Calculated properties

Crystal; Symmetry; Functional; Result
Ba₃TeO₆; P2₁/c; DFT (r2SCAN); elastic constant (C46) 10.2 GPa
ThTe₂I₂; C2/m; r2SCAN+rVV10; "elastic constant (C44) 8.9 GPa; elastic constant (C55) 5.5 GPa; elastic constant (C66) 16.1 GPa; elastic constant (C15) -1.6 GPa; elastic constant (C25) -0.6 GPa; elastic constant (C35) -2.3 GPa"
V₆Mo₃Cr; P2₁/m; DFT (r2SCAN); elastic constant (C46) -26.3 GPa
Mg₃AuAl₃Ge₂; P6̄2m; DFT (r2SCAN); "elastic constant (C11) 156 GPa; elastic constant (C12) 53.8 GPa; elastic constant (C13) 39.1 GPa; elastic constant (C33) 173 GPa; elastic constant (C44) 37.2 GPa"
CaNi₅Cu₇; Imm2; DFT (r2SCAN); "elastic constant (C44) 37.6 GPa; elastic constant (C55) 53.6 GPa; elastic constant (C66) 56.2 GPa"
Cu₄TeSe₂S; I4̄; DFT (r2SCAN); elastic constant (C16) 0.5 GPa
VMnGa; I4mm; DFT (r2SCAN); "elastic constant (C11) 158 GPa; elastic constant (C12) 83.1 GPa; elastic constant (C13) 59.9 GPa; elastic constant (C33) 220 GPa; elastic constant (C44) 91.4 GPa; elastic constant (C66) 122 GPa"
Sr₆Ru₃O₁₄; P3; DFT (r2SCAN); "elastic constant (C11) 100 GPa; elastic constant (C12) 34.3 GPa; elastic constant (C13) 47.6 GPa; elastic constant (C33) 53.8 GPa; elastic constant (C44) 32.0 GPa; elastic constant (C14) 3.6 GPa"